Computed values

DFT (PBE) run on MnFePdNi3Pt2 in Amm2 finished: mean Pt–neighbor distance (12 nearest neighbors) = 2.656 Å
DFT (PBE) run on Ti4PdPtNi2Si4 in Pm finished: mean Pt–neighbor distance (12 nearest neighbors) = 2.716 Å, mean Pd–neighbor distance (12 nearest neighbors) = 2.719 Å
DFT (PBE) run on Al8CuPt3Ta4 in Immm finished: mean Pt–neighbor distance (12 nearest neighbors) = 2.819 Å